Computed values

zinc at the coincidence-lattice interface of rhodium (111) with the (0001) face of β-phase Si₃N₄, one solute atom per 1.56 nm², with Si₃N₄ strained 2% and 2% to fit a 25:3 surface-cell match at 30° rotation
functional: RPBE
remark: not checked against measurements; an idealized interface, with no sites tried inside the Si3N4
segregation energy from a substitutional site in bulk Rh (negative if bound) (most stable site): -0.53 eV